First-principles data

HSE gives MgTe in R3̄m a theoretical bandgap energy of 2.8 eV. In the lab, MgTe (phase not stated) shows a band gap of 3.5 eV (approximate value).
HSE gives LuSbI6 in C2 a theoretical bandgap energy of 3.0 eV.
r²SCAN predicts that ZrMn₅Al₇ in Cm has a theoretical bandgap energy of 0.0 eV.
HSE gives KLuTe₂ in P6₃/mmc a theoretical bandgap energy of 2.0 eV.
r2SCAN+rVV10 gives Na₃La₂PaSe₆ in C2/m a theoretical bandgap energy of 0.0 eV.
HSE gives CeCdBi₂ in I4/mmm a theoretical bandgap energy of 0.0 eV.
HSE gives Ag3TcCl7 in Cm a theoretical bandgap energy of 2.0 eV.
HSE gives C₃H₆N₂O₂S in P2₁/c a theoretical bandgap energy of 5.2 eV.
HSE predicts that Rb2AmBr6 in C2/m has a theoretical bandgap energy of 1.1 eV.
HSE gives C₅H₄BrCl₂CuN in C2/c a theoretical bandgap energy of 3.1 eV.
HSE predicts that Na₃NdAc₂Te₆ in C2/m (remark: 4f levels left out) has a theoretical bandgap energy of 2.1 eV.
r2SCAN+rVV10 predicts that RbSnP in P63mc has a theoretical bandgap energy of 1.1 eV.